| compound | space group | method | result |
|---|---|---|---|
| Hf2MoAg | Fm-3m | LDA | bulk modulus B 170 GPa |
| CsY2TlTe4 | P-6m2 | PBEsol | m_h* (harmonic average over directions) 0.558 m_e; isotropic shear modulus μ (Hill approximation) 18.23 GPa; modulus of elasticity (Hill average) 46.02 GPa; C11 51.17 GPa; C12 19.97 GPa |